Bi_Si in SiC (I-4m2, no. 119) (1-in-16 doping, with +0.5% equibiaxial strain parallel to (001)) was studied in LDA (remark: doubtful: it includes the strain energy of another functional's geometry), where its substitutional energy equals 5.90 eV.
The (110) surface of TiSiGe (F222, no. 22) (4.2 Å slab) was studied in PBEsol (remark: doubtful), where its density of electronic states g(E) within roughly 0.2 eV on either side of the Fermi level equals 0.454 states/eV per atom.
Within HSE06@PBE, an ultrathin sheet of W2SSe3 (P2/m, no. 10) (2 monolayers) is found to have a VBM depth below vacuum of 5.42 eV.
BiSb3SeTe5 (Cm, no. 8) was studied in PBEsol, where its mean atomic volume equals 31.1 Å^3/atom.
Within PBE, an ultrathin sheet of CrPtSe4 is found to have a lattice parameter a of 3.562 Å, a ⟨d_NN⟩ of 2.515 Å, a thickness between the outermost atoms of 2.913 Å, an average bond length from Cr to its 6 closest atoms of 2.517 Å and an average bond length from Pt to its 6 closest atoms of 2.526 Å.
The (010) surface of Nb2V2CN3 (Cm, no. 8) (4.6 Å slab) was studied in PBE, where its ⟨d_NN⟩ equals 2.004 Å, its film thickness measured between the outermost atomic centers equals 3.104 Å and its closest atom–atom distance equals 1.923 Å.
Within PBE, In2AlPAs2 (Cm, no. 8) (remark: without LO-TO splitting) is found to have a highest Γ-point phonon frequency of 394 cm^-1.
Within PBE, CaBe2AsP (C2/m, no. 12) is found to have a longitudinal sound speed in the polycrystalline material of 6.745 km/s, an aggregate shear-wave velocity V_S of 4.060 km/s and a θ_D from the mean sound velocity of 521.2 K.
Within PBEsol, neutral V_Ni in NiAs-type NiTe (32-atom host supercell) is found to have a density of electronic states g(E) within roughly 0.4 eV on either side of the Fermi level of 0.608 states/eV per atom.
The (100) surface of WTiO4 (I-4m2) (5.8 Å film) was studied in PBEsol, where its surface formation energy equals 1.48 J/m^2.
Within PBEsol, AlIn3AsSb3 (Amm2) is found to have a mean atomic volume of 31.5 Å^3/atom.
Mg3O2Se (P-3m1, no. 164) was studied in SevenNet-l3i5 (machine-learned potential), where its mean atomic volume equals 13.4 Å^3/atom.
The (100) surface of HgTe (I-4m2, no. 119) (8.8 Å slab) was studied in PET-OMat-S (machine-learned potential), where its surface formation energy equals 0.11 J/m^2.
Ag2ReTcO8 (I-4) was studied in r²SCAN, where its calculated largest spacing between adjacent energy levels near the Fermi level equals 1.994 eV and its calculated energy separation between the highest filled and lowest empty states equals 1.994 eV.
Within PBE+D3(BJ), a sheet of BiTeI (P63mc) (2 layers) is found to have a directional harmonic mean hole mass ⟨1/m_h*⟩⁻¹ of 0.843 m_0.
Within r²SCAN, an ultrathin sheet of BN (P-6m2, no. 187) (3 monolayers) is found to have a conduction band minimum below the vacuum level of 1.03 eV. Experiment gives BN (cubic, F-43m) an electron affinity of -0.3 eV.
Within PBEsol, a neutral S vacancy (next to 1 Hg and 3 Zn) in HgZnS2 (P63mc) (32-atom cell) is found to have a calculated largest spacing between adjacent energy levels near the Fermi level of 0.627 eV and a calculated energy separation between the highest filled and lowest empty states of 0.627 eV.
Neutral Si_C (next to 3 Mo and 1 Si) in MoSi2C3 (P3m1, no. 156) (vs. pure elements, 24 atoms/cell) was studied in PET-OMat-S (machine-learned potential), where its defect formation enthalpy ΔH_f equals 1.37 eV.
Within SCAN, neutral Bi_Sc (site 1 of 2) in Sc2BiFeO6 (R3, no. 146) (40-atom host supercell) is found to have a net spin magnetization integrated over the cell of 20 μB and a largest atomic spin magnetic moment of 4.089 μB.
RuCo2Ni2 (R-3m, no. 166) was studied in MACE-MPA-0 (machine-learned potential), where its G_Hill equals 111.4 GPa, its E_VRH equals 285.9 GPa, its C11 equals 404.8 GPa, its C12 equals 166.2 GPa, its C13 equals 111.8 GPa and its C33 equals 391.4 GPa.
The (11-20) surface of HfWN2 (P-6m2, no. 187) (7.3 Å slab) was studied in LDA, where its WF equals 3.44 eV.
C_P in Li2Fe2PAs (P4mm, no. 99) (substitution level 1/4) was studied in PBE, where its substitutional energy equals 1.90 eV.
The (110) surface of half-Heusler TaFeSb (10.4 Å slab) was studied in PBEsol, where its WF equals 4.26 eV.
The (11-20) surface of GaAl4P5 (R3m, no. 160) (7.8 Å slab) was studied in HSE06, where its calculated band gap equals 2.11 eV.